DFT results

compound; case; method; remark; result
amorphous gallium zinc oxide with an atomic Ga:Zn ratio of 1:5; "O atom (bonded to 4 Zn; 3.21 Å from the defect) at an O vacancy holding one H (charge -1; as H on metal; the missing O was bonded to 4 Zn; nearest metals Zn at 1.8 Å, Zn at 1.8 Å, Zn at 2.2 Å, Zn at 2.7 Å and Zn at 3.3 Å)"; HSE06 on r2SCAN geometries; "such values missed their lab check; a learned potential made the glass; metals trap two of the electrons, and in HSE06 such forms are almost never as stable as charge +1"; quadrupole coupling C_Q of ¹⁷O -2.02 MHz
reaction Al(iPr-amd)I* → AlI* + iPr-amd* on Al/Ni-terminated NiAl(110); iPr-amd: N,N'-diisopropylacetamidinate; harmonic transition-state theory on optB88-vdW//rev-vdW-DF2; "the same calculation in rev-vdW-DF2 missed its lab check on barriers; a bond is so stretched that an adsorbate may be little more than its pieces; the saddle has no imaginary mode on a rigid slab; the barrier may be far too high, as the path may not begin at the reactant's lowest pose; DFT didn't follow the whole path"; "log10 of the forward rate constant in s⁻¹ (200 °C) 0.9; log10 of the forward rate constant in s⁻¹ (300 °C) 2.7; log10 of the forward rate constant in s⁻¹ (400 °C) 4.0"
pristine Ru(0001); "HfCl4 adsorbed on a full inhibitor layer of trimethylamine (bound by NMe3 → C3H8N* + ½ H2; 3.2 per nm²), 1.57 nm² cell"; transition-state theory on r2SCAN+rVV10; "not checked against measurements; it binds more strongly between the inhibitors; rates may be too high at low temperature; with estimated vibrations"; log10 of the rate constant of molecular desorption in s⁻¹ (150 °C) 12.4
polar Pca2₁ ZrO2 containing Sr on 3.12% of cation sites together with compensating O-site vacancies on 1.56% of O sites; (001) film at -3% biaxial strain, one quasi-random Zr31SrO63 cell, uniform polarization reversal through the tetragonal structure; r2SCAN+rVV10; not checked against measurements; "switching barrier 43.0 meV per formula unit; energy of the reversed state relative to the start, with the dopants left in place 35.5 meV per formula unit; spontaneous polarization (half the charge switched along c) 55.5 μC/cm²"
amorphous In-Zn oxide (In:Zn = 1:1); "O atom (of a hydroxyl; neighbours Zn at 1.97 Å (which has 4 O), Zn at 2.06 Å (4 O), Zn at 2.46 Å (5 O); H at 1.024 Å; 1.02 Å from the defect) at interstitial H (charge +1; as a hydroxyl; nearest metals Zn at 2.2 Å, Zn at 2.3 Å, In at 2.4 Å, Zn at 2.8 Å and In at 2.9 Å), 1 eV broadening, energy scale calibrated to ZnO's measured peak"; LAK with a full core hole on r2SCAN geometries; "such values missed their lab check; a learned potential made the glass"; "onset of the O K-edge absorption (where the cross-section reaches 0.25 Mb) 533.06 eV; centroid of the O K-edge absorption (over 528 to 548 eV) 539.44 eV; peak energy of the O K-edge absorption (1st of 4 peaks) 535.1 eV; peak energy of the O K-edge absorption (2nd of 4 peaks) 537.0 eV; peak energy of the O K-edge absorption (3rd of 4 peaks) 540.1 eV; peak energy of the O K-edge absorption (4th of 4 peaks) 545.6 eV"
Mo(110) bearing 0.9 terrace F per nm²; etch step *MoO + *F → MoOF(g) (the Mo is an adatom, and takes F from the terrace), 1.12 nm² cell; r2SCAN+rVV10; "not checked against measurements; the open-shell product is less sure"; "reaction energy (to the separated products) 5.15 eV; desorption energy of the gaseous product 5.45 eV; desorption energy of the gaseous product (from its lowest adsorbed form found) 5.59 eV"
hydroxylated monoclinic HfO2(-111) surface (2.3 terminal OH/nm², 2.3 bridging OH/nm²); intact adsorbed H2O2, coverage 0.76 per nm²; r2SCAN on r2SCAN+rVV10 geometries; -; shift of the vacuum level by the adsorbate (relative to the adsorbate-free surface) 0.18 eV
the aqueous cleavage of the Si-O bond of Si(OSiH3)F2-OSiH3 (a cluster model of SiO2) by F⁻; 3 further explicit waters, etchant at 1 mol/L, associative path; ωB97M-V/C-PCM//B3LYP-D4; "this method missed its lab check; in ωB97M-V/SMD it lies below a neighboring minimum, so is no barrier from that side"; Gibbs energy of the first transition state relative to the separated reactants (Si-F forms, 25 °C) 23.7 kJ/mol
hydrogen interstitial (H_i) in amorphous InGaZnO4; 168-atom sample no. 4; HSE06 + transition-state theory with r2SCAN prefactors; "a learned potential made the glass; the activation energy is too high, to judge by measurements; the highest saddle's energy is only estimated"; "activation energy of the defect's diffusivity (charge +1, 100 to 400 °C) 1.46 eV; log10 of the diffusivity's Arrhenius prefactor in cm²/s (charge +1, 100 to 400 °C) -0.2"
amorphous In-Ga-Zn-O (In:Ga:Zn = 2:2:1); "O atom (bonded to 1 In and 2 Ga; 2.51 Å from the defect) at interstitial H (charge -1; as H on metal; nearest metals In at 1.8 Å, Ga at 2.7 Å, In at 2.9 Å, Ga at 3.3 Å and Ga at 3.7 Å)"; r²SCAN; "not checked against measurements; a learned potential made the glass; usually not the lowest form at this charge; includes a lasting rearrangement of the glass; without the cell's charged background, about 0.2 eV higher per unit of positive charge; with the core hole its sign may differ"; "initial-state O 1s binding-energy shift (relative to its element's mean in the defect-free film) 0.27 eV; initial-state O 1s binding-energy shift (relative to the same atom without the defect) -0.08 eV"
a-SiO2 slab with 4.1 surface OH per nm²; "reaction [CO2]H* + RuO4 → [CO2]ORuO2(OH)* at a full inhibitor layer of HCOOH (bound by HCOOH + OH* → CHO2* + H2O; 4.1 per nm²), 1.45 nm² cell"; r2SCAN+rVV10; "not checked against measurements; an unconfirmed saddle; one patch of a glass that a learned potential made; the slab has a lower form"; "transition-state energy (relative to the separated reactants) 0.09 eV; activation barrier (from the adsorbed state) 0.82 eV"
zincblende Si0.5Ge0.5; B interstitial defect, an ordered alloy, net spin 1 μB at charge 0 and 0 μB at charge -1, in a metastable form at charge 0; DD-r2SCAN; "one charge is never the lowest (negative U); such values missed their lab check"; emission width at 0 K (electron capture at charge 0) 0.13 eV